DFT results

* magnesium nickel niobium oxide (Mg₂NiNb₂O₈) in C2/c: r2SCAN meta-GGA largest atomic spin magnetic moment 1.690 μ_B
* K-Mn-Pb compound K₃MnPb₄ in Pmmn: DFT (PBE) largest atomic spin magnetic moment 3.970 μ_B
* barium iron fluoride (Ba₂FeF₆) in Cmce: r2SCAN meta-GGA largest atomic spin magnetic moment 3.670 μ_B [experiment: Ba2FeF6 (I4/mmm): ordered moment 3.46 μB (for Fe, 4.2 K)]
* SrNi₂B₂O₆ in I4/mcm: r2SCAN meta-GGA largest atomic spin magnetic moment 1.600 μ_B
* gadolinium bismuth vanadium oxide (GdBiV₂O₈) in I4̄m2: r2SCAN meta-GGA largest atomic spin magnetic moment 6.894 μ_B
* MgCo5O6 in P3m1, at 8 GPa: DFT (PBE) largest atomic spin magnetic moment 2.500 μ_B
* nickel sulfide (NiS) in P4₂/mmc, lattice fixed to that of PtS: HSE06 hybrid DFT largest atomic spin magnetic moment 0.005 μ_B [experiment: unstrained NiS (phase not stated): ordered moment 1.7 μB (for Ni, antiferromagnetic phase, absolute moment)]
* cesium rubidium manganese oxide (Cs₃Rb₅MnO₆) in Cc: PBE+U largest atomic spin magnetic moment 3.010 μ_B
* NiCl2, sheet: SCAN largest atomic spin magnetic moment 1.574 μ_B
* Zr₁₈Ni₂Ge₃Si in Pmmm: DFT (PBE) largest atomic spin magnetic moment 0.000 μ_B
* gold chromium oxide (AuCrO₂) in C2/m: r2SCAN meta-GGA largest atomic spin magnetic moment 2.805 μ_B
* sodium nickel fluoride (NaNi₄F₁₃) in I4̄: r2SCAN meta-GGA largest atomic spin magnetic moment 2.090 μ_B
* Pd₃Fe₂Ge₄O₁₄ in P321: PBE+U largest atomic spin magnetic moment 4.140 μ_B
* H₄MnO₂BrCl in Cm: MS2 largest atomic spin magnetic moment 4.539 μ_B
* barium yttrium iron oxide (Ba₂Y₂Fe₄O₁₁) in Cmmm: r2SCAN meta-GGA largest atomic spin magnetic moment 4.000 μ_B
* Eu2Sn3Ge4 in Cmce: PBE+U largest atomic spin magnetic moment 6.740 μ_B
* CsCrP₂Se₇ in C2: r2SCAN meta-GGA largest atomic spin magnetic moment 2.985 μ_B
* Sc2Ni2In in P4/mbm: DFT (PBE) largest atomic spin magnetic moment 0.000 μ_B
* lithium chromium nickel oxide (Li₄Cr₃NiO₈) in R3̄m: DFT (PBEsol) (remark: not the ground state) largest atomic spin magnetic moment 2.578 μ_B
* nickel tin chloride (NiSnCl₆) in R3: rev-vdW-DF2 largest atomic spin magnetic moment 1.420 μ_B
* SrCaScIrO₆ in F4̄3m: DFT (PBEsol) (remark: doubtful) largest atomic spin magnetic moment 0.049 μ_B
* β-Ni₂As₂O₇ in C2/m: PBE+U largest atomic spin magnetic moment 1.810 μ_B
* CoMgCr4O8 in F-43m: HSE06 hybrid DFT (remark: not the ground state) largest atomic spin magnetic moment 2.910 μ_B
* strontium vanadium silver oxide (Sr₂V₃Ag₂O₁₀) in Fmm2: r2SCAN meta-GGA largest atomic spin magnetic moment 0.910 μ_B